Pd5LiAs (P4/mmm) was studied in HSE (remark: doubtful), where its mean density of states in a window of roughly ±0.2 eV centred on E_F equals 0.200 states/eV per atom.